Calculated properties

Compound; Case; Theory; Shortest bond from adsorbate C to surface Rh [Å]; Shortest bond from adsorbate O to surface Rh [Å]; C-H bond length within the adsorbate [Å]; C-O bond length within the adsorbate [Å]; O-H bond length within the adsorbate [Å]
CH2OH adsorbed on the Rh(111) surface precovered with 6.0 × 10^14 Cl atoms/cm²; surface cell area 1.01 nm²; rev-vdW-DF2; 2.08; 2.17; 1.10; 1.44; 1.00